We ran HSE06 on r²SCAN+rVV10 geometries on a freestanding HfO₂ membrane with (010) faces and 6 cation layers, derived from the polar oIII polymorph (Pca2_1) (bulk polarization along c, pristine surfaces) (remark: this method missed its lab check; the k-mesh can miss a band edge) and found that its ionisation energy (from the bulk band edge, mean of both faces) is 8.61 eV.

When monoclinic Li₉Al₄ (C2/m) (r2SCAN-relaxed structure, b < c < a) is calculated with HSE06 + Boltzmann transport with a constant mean free path (remark: the same calculation in r2SCAN missed its lab check; a component's sign depends on the scattering that is assumed), the ordinary weak-field Hall coefficient at 295 K (negative if electron-like) (averaged over directions) is -0.737 ×10⁻¹⁰ m³/C.

We ran scalar-relativistic Hartree-Fock on an isolated pair of neutral K and Cu atoms (lowest electronic state found, head-on collision, by centre-of-mass energy) (remark: not checked against measurements) and found that its distance of closest approach (at 3000 eV) is 0.3385 Å.

When the aqueous conversion of C4H3O4⁻ (singlet, protonated at carboxyl O) to C4H3O4⁻ (singlet, closed by a hydrogen bond from an acidic OH to another of its oxygens, protonated at carboxyl O) (ligand, in any protonation state: maleate) is calculated with LC-ωPBE-D3(BJ)/SMD//B3LYP-D4 with no outer waters (remark: not checked against measurements), the standard Gibbs energy change at 25 °C is -25.5 kJ/mol.

We ran hybrid DFT (HSE06) on an O vacancy near the interface of Al2O3 on Si(001) (1.4 Å into the amorphous Al2O3 from interface 1, the upper (001) face of Si against Al2O3, at a site bonded to 2 Al + 1 Si) (remark: one site in one model; a nearby site is lower; a lower state of another sort isn't counted; this method missed its lab check; includes rebonding) and found that its mass-weighted displacement ΔQ between the charge states (+1/0) is 8.1 amu^½ Å.

When the transition state of the gas-phase reaction HF + cyclo[NHSiH2NHSiH2] → NH2SiH2NHSiH2F (singlet path; second reactant: a molecular model of a silazane ring of two Si; surface modeled: silicon nitride) is calculated with ωB97X-D3(BJ), the H-F distance (breaking bond) is 1.14 Å, the H-F Mayer bond order (breaking bond) is 0.51, the Si-N distance (breaking bond) is 1.88 Å, the Si-N Mayer bond order (breaking bond) is 0.81, the H-N distance (forming bond) is 1.29 Å and the H-N Mayer bond order (forming bond) is 0.44.

We ran DFT (r2SCAN) on cubic molybdenum (Im3̄m) (tensile axis ∥ [221], all other σij = 0) (remark: past the first instability in r2SCAN) and found that its transverse strain (perpendicular to the load and to [1-10], at 22.5% tensile strain) is -6.6 %, its transverse strain (perpendicular to the load and to [1-10], at 25% tensile strain) is -7.4 % and its transverse strain (perpendicular to the load and to [1-10], at 27.5% tensile strain) is -8.4 %.

We ran ωB97M-V/C-PCM//B3LYP-D4 on Si–O scission by OH⁻(aq) at the SiF₂-O linkage of the ring cluster SiF₂O(SiH₂O) representing strained SiO₂ (3 additional explicit water molecules, 1 M etchant, associative mechanism) (remark: this method missed its lab check; the change with temperature is unreliable; rough, as its top isn't a saddle) and found that its log10 of the Eyring rate per bond in s⁻¹ (80 °C, 1 mol/L of etchant) is 5.5.

When a 3-atom Mo cluster on bare β-Si3N4(0001) (unreacted with the surface) is calculated with DFT (PBEsol) (remark: the same calculation in r2SCAN+rVV10 missed its lab check; the surface is metastable, as it has a lower form), the energy of the heaped or upright form less the flat-lying form is 0.38 eV.

When O-site vacancy in an amorphous InGaZnO₄ model cooled at 270 K/ps (N = 168 atoms, sample 6) is calculated with HSE06 + transition-state theory with r²SCAN prefactors (remark: a learned potential made the glass; not checked against measurements), the log10 of the defect's diffusivity in cm²/s (charge +2, at 100 °C) is -18.8, the log10 of the defect's diffusivity in cm²/s (charge +2, at 200 °C) is -15.1, the log10 of the defect's diffusivity in cm²/s (charge +2, at 300 °C) is -12.6 and the log10 of the defect's diffusivity in cm²/s (charge +2, at 400 °C) is -10.9.

We ran HSE06-D3(BJ)//r²SCAN+rVV10 on the reaction Zn(CH3COO)* + F* → Zn vacancy + ZnF(CH3COO)(g) at a top Zn atom (originally bonded to 4 F and 1 O) on fluorine-passivated wurtzite ZnO(101̄0) with 11.9 fluorine atoms per nm² (1.34 nm² supercell) (remark: not checked against measurements; the surface is metastable, as it has a lower form) and found that its desorption energy of the etch product is 2.76 eV.

When B on Si's site at the extrinsic stacking fault on (111) in Si (Fd-3m) (charge 0, with its carrier, as in a heavily doped crystal) is calculated with PBEsol on rescaled r²SCAN geometries (VASP) (remark: not checked against measurements), the segregation energy (on the site nearest the fault plane, negative if bound) is -0.039 eV.

When GaN(0001) having three Ga–OH and one Ga–H₂O per four top-layer Ga atoms, with 1.0 Ga–OH per nm² then converted to Ga–Br (1.05 nm² supercell) is calculated with r²SCAN+rVV10 (remark: from a provisional projection; the polar slab has an unscreened field; the starting surface has a lower form), the mean Br-Ga ICOHP (added Br bonded to 1 Ga) is -5.82 eV and the mean Br-Ga bond order ICOBI (added Br bonded to 1 Ga) is 0.80.

We ran r²SCAN+rVV10 on polar orthorhombic ZrO₂ (S.G. 29, Pca21), 1.56% O site vacancies, uncompensated (shift-across path via Pbcm (O crosses the cation planes), homogeneous reversal, Zr₃₂O₆₃ cell, zero stress) (remark: not checked against measurements) and found that its switching barrier is 119.6 meV per formula unit, its energy of the reversed state relative to the start, with the dopants left in place is 0.1 meV per formula unit and its spontaneous polarization (half the charge switched along c) is 65.4 μC/cm².

When the F-loss channel forming SiFClI⁻ in DEA to gaseous SiF₂ClI is calculated with B2GP-PLYP-D3(BJ)//ωB97X-D3(BJ) (remark: not checked against measurements), the thermochemical threshold energy at 0 K is 3.62 eV.

When the reaction BN* → B* + N* on Al/Sc-terminated Al3Sc(111) is calculated with harmonic transition-state theory on rev-vdW-DF2 (remark: this method missed its lab check on barriers; the surface itself rearranges), the log10 of the forward rate constant in s⁻¹ (200 °C) is 0.5, the log10 of the forward rate constant in s⁻¹ (300 °C) is 2.7 and the log10 of the forward rate constant in s⁻¹ (400 °C) is 4.2.

We ran ωB97M-V/SMD//B3LYP-D4 on the second intermediate in the aqueous cleavage of the Si-C bond of Si(OH)3-C(SiH3)3 (a cluster model of SiC or SiCO) by HF2⁻ (3 further explicit waters, etchant at 1 mol/L, associative path; at this point: with the bond broken and a new group on the center) and found that its intrinsic atomic orbital charge on the central Si is 2.00 e, its intrinsic atomic orbital charge on the leaving C is -1.52 e and its Si-F Wiberg bond order (new bond) is 0.61.

When a vacant Se site in a free-standing single puckered layer of GeSe is calculated with r²SCAN+rVV10, the most stable charge with Fermi level in mid gap is 0.00 e.

We ran LAK on r²SCAN geometries on an O atom (neighbours Ga at 1.89 Å (which has 4 O), In at 2.22 Å (4 O), In at 2.27 Å (5 O), In at 2.41 Å (5 O); 3.0 Å from the defect) at an O vacancy (charge +1; the missing O was bonded to 3 In; nearest metals In at 2.0 Å, In at 2.1 Å, In at 2.5 Å, Zn at 3.4 Å and Ga at 3.5 Å) in amorphous In-Ga-Zn oxide (In:Ga:Zn = 2:3:1) (remark: not checked against measurements; a learned potential made the glass; this form is never the stable one in HSE06) and found that its isotropic ¹⁷O hyperfine coupling is -97.0 MHz, its principal ¹⁷O hyperfine value (smallest in size) is -84.0 MHz, its principal ¹⁷O hyperfine value (middle in size) is -84.0 MHz and its principal ¹⁷O hyperfine value (largest in size) is -122 MHz.

We ran LAK ΔSCF on r²SCAN geometries on an O atom (neighbours Ga at 1.94 Å (which has 5 O), Zn at 1.98 Å (4 O), In at 2.29 Å (5 O), In at 2.33 Å (5 O); 2.51 Å from the defect) at an O vacancy holding one H (charge +1; as H on metal; the missing O was bonded to 1 In, 1 Ga and 1 Zn; nearest metals Ga at 1.7 Å, Zn at 2.1 Å, In at 2.1 Å, In at 3.6 Å and In at 3.8 Å) in a-In–Ga–Zn–O with cation ratio In:Ga:Zn = 2:1:1 (remark: not checked against measurements; a learned potential made the glass; without the cell's charged background, about 0.2 eV higher per unit of positive charge) and found that its core-level O 1s binding-energy shift (relative to its element's mean in the defect-free film) is -0.08 eV.

We ran a collision-limit estimate on ωB97M-V//PBE0-D3(BJ) on the gas-phase reaction ZnMe(GeH3) → ZnMe + GeH3 (remark: not checked against measurements) and found that its log10 of an upper bound on the high-pressure rate constant in s⁻¹ (200 °C) is -13.4, its log10 of an upper bound on the high-pressure rate constant in s⁻¹ (300 °C) is -8.0 and its log10 of an upper bound on the high-pressure rate constant in s⁻¹ (400 °C) is -4.2.

We ran ωB97M-V//PBE0-D3(BJ) on the gas-phase reaction NiF2 + SiH4 → NiHF + SiH3F (remark: not checked against measurements) and found that its reaction enthalpy at 298 K is -25.5 kJ/mol, its Gibbs energy of reaction at 298 K and 1 bar is -33 kJ/mol, its Gibbs energy of reaction at 500 K and 1 bar is -39 kJ/mol and its Gibbs energy of reaction at 700 K and 1 bar is -44 kJ/mol.

We ran transition-state theory on HSE06-D3(BJ)//r²SCAN+rVV10 on dichlorobis(cyclopentadienyl)hafnium adsorbed on a full inhibitor layer of (dimethylamino)trimethylsilane (bound by SiMe3(NMe2) + H* → SiC3H9* + C2H7N; 2.8 per nm²), less one molecule per cell, on amorphous SiO2 with 4.1 OH per nm² (1.45 nm² cell) (remark: not checked against measurements; one patch of a glass that a learned potential made; the slab has a lower form; with estimated vibrations) and found that its Arrhenius activation energy of molecular desorption (250 °C) is 0.84 eV, its log10 of the rate constant of molecular desorption in s⁻¹ (150 °C) is 7.6, its log10 of the rate constant of molecular desorption in s⁻¹ (250 °C) is 9.6 and its log10 of the rate constant of molecular desorption in s⁻¹ (350 °C) is 10.8.

We ran G0W0@r²SCAN + r²SCAN relaxation energies on interstitial As in cubic Sc2O3 (Ia-3) (remark: a lower state may be missing; an unsure finite-size correction; the host's gap may be too narrow; not converged with the cell's size; not checked against measurements) and found that its transition level above valence band (+5/+3) is 1.49 eV and its transition level above valence band (+3/+1) is 3.06 eV.